The recoil ejection of H2O from the surface of amorphous HfO2 with 6.7 OH per nm², then modified (added HCl: 0.8 per nm²) (T = 0 K, supercell area 1.19 nm², one trajectory following a 1.911 eV outward normal recoil of the whole H2O species, with its O atom 0.73 Å deeper than the topmost atom and 1 O–Hf bond to the surface) was studied in r²SCAN molecular dynamics (remark: may be off, as the trajectory didn't conserve energy well; a learned potential made the glass), where its instantaneous restoring force experienced by the H2O moiety at time 11.8 fs equals 1.31 eV/Å, its instantaneous restoring force experienced by the H2O moiety at time 26.8 fs equals 0.85 eV/Å, its instantaneous restoring force experienced by the H2O moiety at time 46.3 fs equals 0.44 eV/Å, its instantaneous restoring force experienced by the H2O moiety at time 68.8 fs equals 0.24 eV/Å, its instantaneous restoring force experienced by the H2O moiety at time 95.8 fs equals 0.16 eV/Å and its instantaneous restoring force experienced by the H2O moiety at time 127.3 fs equals 0.08 eV/Å.